First-principles data

compound  case  theory  remark  formation energy per atom with respect to bulk metal [eV]  per-atom atomization energy of the supported cluster, to free atoms and the bare surface [eV]
a 3-atom Re cluster on monolayer MoS2  lowest form found, unreacted with the surface  PBEsol  the same calculation in r2SCAN+rVV10 missed its lab check; rests on an intact structure that is metastable against reacting with the surface  4.01  4.78